Calculated properties

B27-titanium monoboride, oxygen at the boron position (O_B), 1 in 16
functional: HSE06
density of states within about 0.4 eV of the Fermi energy: 0.332 states/eV per atom

Zr5AgIn3 [P63/mcm], neutral In-on-Ag antisite, 36-atom cell
functional: r2SCAN
density of states within about 0.4 eV of the Fermi energy: 0.840 states/eV per atom

Ta4GaC3 [#194]
functional: PBEsol
density of states within about 0.4 eV of the Fermi energy: 0.294 states/eV per atom
Voigt–Reuss–Hill shear modulus: 160.1 GPa
Young's modulus (Voigt–Reuss–Hill average): 397.3 GPa
C11: 470.8 GPa
C12: 163.5 GPa
C13: 162.2 GPa

AgInBi [#216]
functional: PBEsol
density of states within about 0.4 eV of the Fermi energy: 0.527 states/eV per atom

Ti3SiN2 [P63/mmc], Al substituting for Si, 1 in 8
functional: PBEsol
density of states within about 0.4 eV of the Fermi energy: 0.374 states/eV per atom

titanium disilicide [#153]
functional: SCAN+rVV10
density of states within about 0.4 eV of the Fermi energy: 0.386 states/eV per atom

Ta2Zn3Al3 [Pmmm], Ga substituting for Zn (next to 4 Al, 4 Ta and 4 Zn), 1 in 12
functional: HISS
density of states within about 0.4 eV of the Fermi energy: 0.254 states/eV per atom

MgLaPd2Zn [#119], neutral magnesium monovacancy (V_Mg), 25-atom cell
functional: HSE06
density of states within about 0.4 eV of the Fermi energy: 0.417 states/eV per atom